We ran ωB97M-V with measured sublimation enthalpies on the reaction Ru(CO)5(g) + 5 N2O(g) → Ru(s) + 5 CO2(g) + 5 N2(g) (remark: this method missed its lab check) and found that its heat of reaction at 298 K (ΔH) is -17.67 eV.